Simulation summary

At the detailed balance with unit sticking on rev-vdW-DF2 level, Al(N(CH3)2)2Cl adsorbed on Al/Cu-terminated η2-CuAl(001) (axes b < c < a) (remark: this method missed its lab check on binding energies) shows a log10 of the desorption rate constant in s⁻¹ at 200 °C of -13.3, a log10 of the desorption rate constant in s⁻¹ at 300 °C of -7.5 and a log10 of the desorption rate constant in s⁻¹ at 400 °C of -3.5.
According to HSE06 ΔSCF on r2SCAN geometries, a Ga atom (with a share of the trapped electrons; neighbours O at 1.88, 1.97, 1.97 and 2.19 Å; nearest metal Ga at 2.41 Å; 3.28 Å from the defect) at interstitial H (charge -1; as a hydroxyl; nearest metals Ga at 2.4 Å, Ga at 2.5 Å, Ga at 2.7 Å, Ga at 3.3 Å and Ga at 3.3 Å) in a-Ga2O3 (remark: not checked against measurements; a learned potential made the glass; metals trap two of the electrons; includes a lasting rearrangement of the glass; without the cell's charged background, about 0.2 eV higher per unit of positive charge) has a ΔEB(Ga 2p) with respect to the pristine-film Ga average of -0.89 eV.
At the r2SCAN+rVV10 level, the reaction Si-O + HCl → Si-Cl + H-O of one molecule with one Si-O bond in normal-density amorphous SiO2 generated by bond switching (at one 1.62 Å bond picked as typical, with the attacked Si bonded to 4 O, and the leaving O to 2 Si at an angle of 156° to the bond, in the product) (remark: the glass is a bond-switching model; the attacked bond doesn't fully break) shows a Bader charge on the attacked Si atom of 3.22 e, a Bader charge on the leaving O atom of -1.55 e, a Bader charge of the chlorine from the molecule of -0.77 e and a net Bader charge on the transferring H of 0.68 e.
According to DFT (r2SCAN), a Si dangling bond (backed by three O) with added O near the interface of SiO2 on Si0.5Ge0.5(001) strained to Si (3.2 Å into the amorphous SiO2 from interface 2) (remark: one site in one model; the site was built around H, so may be tight; a lower structure may be missing; the passivant also bonds to other atoms; not checked against measurements) has an Eb(O) at constant q = -1 (vs. free O atom, Eb > 0 means bound) of 8.26 eV, an Eb vs. free O atom (EF = EV of Si0.5Ge0.5, positive when bound) of 7.51 eV, a BE w.r.t. free O atom (positive = bound, midgap EF in Si0.5Ge0.5) of 7.72 eV and an oxygen binding energy referenced to the isolated atom in the n-type limit (Fermi energy at the CBM of Si0.5Ge0.5, positive if favorable) of 7.93 eV.
At the hybrid DFT (HSE06) level, the C_{B}-Si_{B} complex in h-BN (P63/mmc, No. 194) (at the measured lattice, charge +1, spin 1/2, about C1 symmetry, nucleus: B with 3 N at 1.43 to 1.46 Å, 2.64 Å from the atom with the most spin) (remark: in a test radical the isotropic part was over 25% off the all-electron value) shows a boron-11 hyperfine tensor eigenvalue closest to zero of -0.82 MHz, a boron-11 HFC principal value (second largest in magnitude) of -1.38 MHz, a ¹¹B hyperfine tensor eigenvalue of largest magnitude of -3.12 MHz and a core-polarization contribution to the ¹¹B isotropic hyperfine coupling constant of -0.51 MHz.
At the level of a mean-field microkinetic model on rev-vdW-DF2 (worse than guessing on published processes), thermal ALD of CuAl2 on Al/Cu-terminated θ-CuAl2(101) from Cu(P(CH3)3)(acac), then AlI3, then H2 (doses: 10 Pa for 2 s then 100 Pa for 10 s then 100 Pa for 10 s, with 5 s purges, acac: acetylacetonate) (remark: this model missed its lab check; growth from the precursor alone may be false; the precursor already loosens a ligand as it lands; the model has no sink for the precursor's carbon, so any that stays limits growth; saturation is unsure, as dense layers rebuild the surface; no growth of CuAl2, with solid C favoured; that may be false, as this functional puts deposition too far uphill; not yet steady) shows a net Al atom uptake per ALD cycle at 300 °C of 0.00 atoms/nm² and a net Cu atom uptake per ALD cycle at 300 °C of 0.016 atoms/nm².
At the PBEsol ΔSCF on r2SCAN geometries level, the La_{Zr}-H_{i} complex in monoclinic ZrO2 (charge 0, atom: O with 1 H at 0.98 Å, 2 Zr at 2.20 Å, 1 La at 2.46 Å and 1 O at 2.55 Å, 1.0 Å from the defect) (remark: such values missed their lab check) shows an oxygen 1s core-electron binding energy minus its value at the same site in the defect-free lattice of 1.65 eV and an O 1s core-level binding energy shift relative to the average over O sites in the perfect crystal of 1.42 eV.
At the hybrid DFT (HSE06) level, Pd_{i} in CdI2-type HfS2 shows a closest palladium–sulfur distance, charge state +2 of 2.53 Å, a closest palladium–sulfur distance, charge state +1 of 2.51 Å and a closest palladium–sulfur distance, charge state 0 of 2.36 Å.